GGA-PBEsol gives a thin film exposing the (101) face of BaMn2P2 (~11 Å thick, outermost P replaced by Sb) a density of states within about 0.2 eV of the Fermi level of 0.680 states/eV per atom, a spin polarisation near the Fermi level of -29.68 % and a largest spin moment on one atom of 2.722 μB.

PBE+D3(BJ) predicts that a nanosheet of HfTiS2Se2 (space group Pm, No. 6) (N = 3 layers) (remark: doubtful) has a density of states within about 0.2 eV of the Fermi level of 0.120 states/eV per atom.

r²SCAN predicts that the (11-20) facet of HfZrCN (space group R3m, No. 160) (film 8.1 angstroms in thickness) has a density of states within about 0.2 eV of the Fermi level of 0.241 states/eV per atom.

r²SCAN predicts that the (001) surface of Ta2C (space group Fd-3m) (6.6 Å film) has a density of states within about 0.2 eV of the Fermi level of 0.641 states/eV per atom.